Simulation summary

| formula | system | method | remark | result |
|---|---|---|---|---|
| amorphous SiO2 with 4.1×10¹⁴ OH/cm² | HfCl4 adsorbed on a full inhibitor layer of octylphosphonic acid (bound by OctPO3H2 + OH* → PC8H18O3* + H2O; 4.1 per nm²), less one molecule per cell,, 1.45 nm² periodic slab, gas held at 10 Pa | transition-state theory on ωB97M-V//r2SCAN+rVV10 | not checked against measurements; it binds more strongly between the inhibitors; one patch of a glass that a learned potential made; rates may be too high at low temperature; the reference layer relaxed to a lower form; the slab has a lower form; with estimated vibrations | log10(equilibrium coverage) of the molecularly adsorbed species at 250 °C, as a fraction of sites and with reactions neglected -6.8 |
| bare (110) face of molybdenum | reaction InMe3 → InMe2* + Me* (InMe3 = trimethylindium) at a full inhibitor layer of butanethiol (bound by BuSH → C4H9S* + ½ H2; 5.9 per nm²), 1.54 nm² periodic slab, gas held at 10 Pa | transition-state theory on r2SCAN+rVV10 | not checked against measurements; from a constrained structure, not a true saddle; the inhibitors move aside, over an unknown barrier; the top may be a constrained point on the way into the layer; with estimated vibrations | Arrhenius E_a of the reaction from the adsorbed state at 250 °C 2.47 eV; log10 A (s⁻¹), reaction from the adsorbed state, 250 °C 12.1; log10 of the forward rate constant from the adsorbed state (s⁻¹) at 250 °C -11.7; log10 of the backward rate constant (s⁻¹) at 250 °C 4.5; log10 of the one-way (forward) rate per site in s⁻¹ at 250 °C, with no reverse reaction -20.4 |
| bare TaN(100), cubic phase, distorted | tetrakis(ethylmethylamido)hafnium adsorbed, simulation cell cross-section 1.54 nm² | RPBE//r2SCAN+rVV10 | not checked against measurements; a structure isn't fully relaxed; its electronic state is in doubt; the ideal slab's distortion is peculiar to this cell | E_ads of the molecule (negative = bound) 0.42 eV |
| hydroxylated monoclinic HfO2(-111) surface with 2.3 terminal and 2.3 bridging OH groups per nm² | reaction RuCp2 → Ru(C5H5)* + C5H5* (RuCp2 = bis(cyclopentadienyl)ruthenium), simulation cell cross-section 1.31 nm² | ωB97M-V//r2SCAN+rVV10 | r2SCAN+rVV10 missed its lab check on barriers | ΔE_TS (vs. separated reactants) 1.24 eV |
| wz-CoO(0001) with 5.7 bridging OH nm⁻², as a model of the native oxide on cobalt | reaction [C4H9S]* + MoO2Cl2 → Cl* + [C4H9S]MoO2Cl at a full inhibitor layer of butanethiol (bound by BuSH + OH* → C4H9S* + H2O; 5.7 per nm²), less one molecule per cell,, 1.40 nm² periodic slab, gas held at 10 Pa | transition-state theory on r2SCAN+rVV10 | not checked against measurements; from a constrained structure, not a true saddle; its electronic state is in doubt; the top may be a constrained point on the way into the layer; with estimated vibrations | log10 A (s⁻¹), reaction from the adsorbed state, 400 °C 12.2; log10 of the forward rate constant from the adsorbed state (s⁻¹) at 400 °C 4.8 |
| disordered RuO2 layer on Ru(0001), with 3.8 OH per nm² (a model of ruthenium's native oxide) | reaction O-H* + Ru(tmm)(CO)3 → O-Ru(CO)3(tmm·H)* (Ru(tmm)(CO)3 = tricarbonyl(trimethylenemethane)ruthenium) at a full inhibitor layer of acetylacetone (enol) (bound by Hacac + OH* → C5H7O2* + H2O; 2.5 per nm²), less one molecule per cell,, 1.57 nm² cell | optB88-vdW//r2SCAN+rVV10 | not checked against measurements; its electronic state is in doubt; one patch of a glass that a learned potential made | E(adsorbed products) − E(separated reactants) -0.82 eV |
| pristine (100) surface of TiN | reaction AlHMe2 → C2H6Al* + H* (by C-H scission, on the surface's metal atoms; AlHMe2 = hydridodimethylaluminium) at a full inhibitor layer of butanethiol (bound by BuSH → C4H9S* + ½ H2; 5.6 per nm²), simulation cell cross-section 1.78 nm² | rev-vdW-DF2//r2SCAN+rVV10 | not checked against measurements; an unconfirmed saddle; its electronic state is in doubt; other bonds change too; the inhibitors move aside, over an unknown barrier; the reference layer relaxed to a lower form | activation barrier relative to the adsorbed state 2.23 eV |
| bare (110) face of tungsten | reaction Hf(NMe2)4 → C8H23HfN4* + H* (by C-H scission; Hf(NMe2)4 = tetrakis(dimethylamido)hafnium) at a full inhibitor layer of butylsilane (bound by SiH3(nBu) → SiC4H11* + ½ H2; 4.7 per nm²), simulation cell cross-section 1.48 nm² | rev-vdW-DF2//r2SCAN+rVV10 | not checked against measurements; a product has no bond to the surface, and might desorb | E(adsorbed products) − E(separated reactants) 1.27 eV |